PBEsol+DMFT run on LaPdMnGe2(100) (space group I-4m2), 4.2 Å thick finished: max. long-lived d moment (PM state) = 3.555 μ_B, largest instantaneous d-shell magnetic moment = 3.697 μ_B
r2SCAN meta-GGA run on rutile nickelous fluoride, In incorporated on the Ni sublattice, 1 out of 8 (remark: doubtful: the moment doesn't fit the electron count, so bands are partly filled on this k-mesh) finished: computed largest gap near EF = 2.410 eV, computed HOMO-LUMO gap = 0.000 eV [experiment: undoped NiF2 (P42/mnm): band gap = 9.0 eV]
GGA-PBEsol run on Mg3FeAl9Si5 (space group P31m), As incorporated on the Si sublattice (site 2 of 2), 1 out of 15 finished: near-Fermi-level density of states (DOS, window half-width ≈ 0.4 eV) = 0.263 states/eV per atom
r2SCAN meta-GGA run on Ti4Nb2Ni9 (space group Cm) finished: mean atomic volume = 12.8 A^3/atom
GGA-PBEsol run on CaBe2Ge2-type SrPd2Sb2 finished: mean atomic volume = 22.8 A^3/atom
r2SCAN+SOC run on Y5AuTe4(001) (space group I4/m), 12.1 Å thick (remark: doubtful: it includes the strain energy of another functional's geometry) finished: E_surf = 0.55 J/m2
HISS run on Ni3Sb4O6F6 (space group I-43m), S substituting for O, 1 in 12 (remark: not the ground state) finished: computed largest gap near EF = 4.057 eV, computed HOMO-LUMO gap = 4.057 eV, total spin moment ms of the cell = 12 μ_B, maximum local spin moment = 1.822 μ_B
GFN1-xTB (tight binding) run on Ga2AlInP3As (space group Cm) finished: Debye temperature ΘD from the average sound velocity = 329.0 K
r2SCAN+D3(BJ)-ATM run on Na2In2GeSe6 (space group Cc), neutral missing Se atom (site 2 of 6), pure-element reservoirs, 44-atom supercell (remark: doubtful: it includes the strain energy of another functional's geometry) finished: defect formation energy = 1.43 eV
r2SCAN+D4 run on CuAgAl2O4 (space group P2/m) finished: excess enthalpy over a mechanical mixture of R-3m CuAlO2 and R-3m AgAlO2 = 16.80 meV atom⁻¹
AM05 run on beta-ZrSi (space group Cmcm), In substituting for Si, 1 in 12 (remark: doubtful: it includes the strain energy of another functional's geometry) finished: ΔE_sub = 1.98 eV
r2SCAN meta-GGA run on CaYTeSe (space group R3m), neutral N interstitial, pure-element reservoirs, 28-atom supercell finished: defect formation energy = -1.80 eV